Calculated properties

Within r²SCAN+rVV10, Nb2MoSe6 (C2/m) is found to have a reflectance at 450 nm of 34 %, a reflectance at 550 nm of 40 %, a reflectance at 633 nm of 40 % and a reflectance at 650 nm of 40 %. CoRuZnGe (F-43m) was studied in DFT-r2SCAN, where its reflectance at 450 nm equals 47 %, its reflectance at 550 nm equals 53 %, its reflectance at 633 nm equals 56 % and its reflectance at 650 nm equals 56 %. Within DFT-r2SCAN, ordered Mg0.9375Zn0.0625 (P-6m2) is found to have a reflectance at 450 nm of 91 %, a reflectance at 550 nm of 92 %, a reflectance at 633 nm of 91 % and a reflectance at 650 nm of 91 %. VRh3Pt2 (Cmmm) was studied in DFT-r2SCAN, where its reflectance at 450 nm equals 72 %, its reflectance at 550 nm equals 74 %, its reflectance at 633 nm equals 76 % and its reflectance at 650 nm equals 76 %. Ta8W (I4/mmm) was studied in DFT-r2SCAN, where its reflectance at 450 nm equals 44 %, its reflectance at 550 nm equals 41 %, its reflectance at 633 nm equals 47 % and its reflectance at 650 nm equals 50 %. Within DFT-r2SCAN, Y3Rh4In (R-3m) is found to have a reflectance at 450 nm of 38 %, a reflectance at 550 nm of 41 %, a reflectance at 633 nm of 50 % and a reflectance at 650 nm of 52 %. Within DFT-r2SCAN, Zr2VAu (P4/mmm) is found to have a reflectance at 450 nm of 45 %, a reflectance at 550 nm of 51 %, a reflectance at 633 nm of 54 % and a reflectance at 650 nm of 54 %. Within DFT-r2SCAN, YIr4In (F-43m) is found to have a reflectance at 450 nm of 58 %, a reflectance at 550 nm of 72 %, a reflectance at 633 nm of 71 % and a reflectance at 650 nm of 69 %. Within r²SCAN+rVV10, La2InSe (Cmcm) is found to have a reflectance at 450 nm of 33 %, a reflectance at 550 nm of 40 %, a reflectance at 633 nm of 44 % and a reflectance at 650 nm of 44 %. Within r²SCAN+rVV10, Ag2BiSbTe4 (I-4m2) is found to have a reflectance at 450 nm of 70 %, a reflectance at 550 nm of 65 %, a reflectance at 633 nm of 66 % and a reflectance at 650 nm of 67 %. Within DFT-r2SCAN, Nb4NiP (P4/mcc) is found to have a reflectance at 450 nm of 57 %, a reflectance at 550 nm of 62 %, a reflectance at 633 nm of 61 % and a reflectance at 650 nm of 62 %. Tc2Al (I4/mmm) was studied in DFT-r2SCAN, where its reflectance at 450 nm equals 65 %, its reflectance at 550 nm equals 54 %, its reflectance at 633 nm equals 55 % and its reflectance at 650 nm equals 55 %.